DFT results

orthorhombic WMoTa3C5 (No. 44) by r2SCAN (remark: doubtful: the cell and its end members may not have kept one structure) -> ΔE_mix vs. Immm Ta3Mo2C5 and Immm Ta3W2C5 -1.502 meV per atom